An N atom (bonded to 2 C and Si, and to Hf of the surface) of intact adsorbed SiMe3(NMe2) on surface-fluorinated (1̄11)-oriented monoclinic HfO₂ (fluorine areal density 18.3 nm⁻²) (coverage 0.76 per nm²) was studied in r2SCAN on r2SCAN+rVV10 geometries (remark: the surface is metastable, as it has a lower form; a bond of the surface opens), where its Bader charge of N (ground state) equals -1.49 e, its Bader charge of N (with the core hole, counting its charge) equals -1.31 e and its adsorbate's gain of Bader electrons with the core hole (which overstates the charge transfer) equals 0.16.
Ir(CH₂CHCH)* → Ir* + CH₂CHCH* on the Ir(111) surface was studied in harmonic transition-state theory on rev-vdW-DF2 (remark: this method missed its lab check on barriers; the saddle has no imaginary mode on a rigid slab), where its log10 of the forward rate constant in s⁻¹ (200 °C) equals 3.4, its log10 of the forward rate constant in s⁻¹ (300 °C) equals 4.9, its log10 of the forward rate constant in s⁻¹ (400 °C) equals 6.0 and its log10 of the backward rate constant in s⁻¹ (300 °C, per site at unit coverages) equals 6.6.